Calculated properties

With r2SCAN+rVV10, we obtain for Cs2SiN2 in Ibam (no spin) a theoretical least direct gap of 1.43 eV.